First-principles data

When V_As in InAs (in the q = +3 charge state) is calculated with DFT (r2SCAN) (remark: a lower structure may have been missed; this charge state may not be the stable one), the distance from the vacant site to In (the 4 nearest In) is 3.25 Å.
When gaseous Zr(MeCp)2 (name: bis(methylcyclopentadienyl)zirconium) is calculated with ωB97M-V//ωB97X-D3(BJ), the Zr 4d share of the orbital emptied by vertical ionization is 78 %, the C 2p share of the orbital emptied by vertical ionization is 18 % and the root-mean-square radius of the orbital emptied by vertical ionization is 1.8 Å.
When N on O's site in amorphous Ga2O3 (at an O site originally bonded to Ga at 1.86 Å, Ga at 1.90 Å, Ga at 1.92 Å) is calculated with hybrid DFT (HSE06) (remark: a learned potential made the glass; not checked against measurements, and a related check on crystals missed; one site in one model), the transition level above valence band (+1/-1) is 1.84 eV.
When the gas-phase reaction SiMe3(NEt2) → SiHMe3 + EtN=CHMe is calculated with PBE0-D3(BJ) (remark: not checked against measurements), the reaction enthalpy at 298 K is 132.6 kJ/mol and the reaction entropy at 298 K and 1 bar is 177 J/(mol K).